Simulation summary

When TaNbB2 (tantalum niobium boride) (#123) is calculated with PET-OMAD-S (machine-learned potential), the single-crystal elastic constant C44 is 134.0 GPa, the Voigt-Reuss-Hill Poisson ratio ν_VRH is 0.216, the longitudinal sound speed in the polycrystalline material is 6.652 km s⁻¹, the speed of sound (shear waves, polycrystal) is 4.003 km s⁻¹ and the θ_D from the mean sound velocity is 575.9 K. We ran GGA-PBE on CdZnS2 (R3m) and found that its V/N is 22.9 Å3/atom.